2H-WSe2 in P63/mmc, N on Se's site next to Nb on W's site, 2H polytype, at the measured lattice, charge 0, atom: W with 1 N at 1.99 Å and 5 Se at 2.53 to 2.55 Å, 2.0 Å from the defect by PBEsol ΔSCF on r²SCAN geometries (remark: such values missed their lab check, which had only other elements) → core-level W 4f binding-energy shift (relative to the perfect crystal) 0.00 eV
2H-WS2 in P63/mmc, Ta on W's site next to a vacancy of S, 2H polytype, at the measured lattice, charge -1, atom: W with 5 S at 2.38 to 2.40 Å and 1 Ta at 3.04 Å, 2.4 Å from the defect by r²SCAN ΔSCF (remark: such values missed their lab check, which had only other elements) → core-level W 4f binding-energy shift (relative to the perfect crystal) -0.69 eV, initial-state part of the W 4f shift (relative to the perfect crystal) -0.62 eV, final-state (screening) part of the W 4f shift (relative to the perfect crystal) -0.07 eV